4H-SnS2, nanosheet, 1 layer by PBE+D3(BJ) => ionization energy 6.74 eV; vs lab value: SnS2 (P-3m1): ionisation energy 6.44 eV (single crystal, 300 K, slight surface contamination, possible band bending, XPS)
GeSSe [P3m1], nanosheet, 4 layers by TPSS (remark: doubtful) => ionization energy 6.00 eV
SrPbTe2 [R-3m], (11-20) surface, 9.4 Å film by HSE06@PBE => ionization energy 4.97 eV
CdI2-type HfSe2, nanosheet, 4 layers by LDA => ionization energy 5.66 eV